crystal & space group & method & cell volume per atom [A^3/atom] \\
\hline
Nb4Rh5Ga & Pmmm & DFT-r2SCAN & 15.3 \\
HfTa$_2$Ga$_4$ & I4/mmm, No. 139 & DFT-r2SCAN & 16.8 \\
Sr$_3$SbAs & P2$_1$/c, No. 14 & r2SCAN+rVV10 & 35.1 \\
LiCaInN$_2$ & P2$_1$/c, No. 14 & DFT-r2SCAN & 13.5 \\